ScCo6Al5 (Cmmm, #65); r2SCAN; Sc 3d contribution to N(EF) in states per eV per Sc atom 0.14; Co 3d contribution to N(EF) in states per eV per Co atom 0.25; Al 3p contribution to N(EF) in states per eV per Al atom 0.087
K5Te3 (I4/m, #87); r²SCAN+rVV10 shifted to the HSE06 gap; refractive index extrapolated to infinite wavelength 2.10; ε_inf 4.43; index of refraction at 589 nm 2.27; long-wavelength birefringence 0.301; birefringence Δn at 589 nm 0.493; photon energy at which the direct absorption coefficient reaches 1 μm⁻¹ 2.83 eV
ScZn12 (I4/mmm); r2SCAN (remark: metallic, and in good metals electrons carry most of the heat); electronic contribution to the thermal conductivity at 300 K (Wiedemann–Franz law) 69 W m-1 K-1; bulk/shear modulus ratio 1.68; longitudinal wave velocity 4.93 km/s; transverse sound velocity 2.84 km/s; mean sound velocity vm 3.15 km/s; TD 383 K; κ_min 0.98 W m-1 K-1
Ca4Nb2O9 (P2_1/c, #14); r2SCAN; conduction-band density-of-states effective mass 1.6 m_e; effective density of states in the conduction band at 300 K 5e+19 cm⁻³; CB1–CB2 separation 0.01 eV; effective mass of a hole (m*h) 9.0 m_e; hole density-of-states effective mass 12 m_e; VB effective density of states at 300 K 1e+21 cm⁻³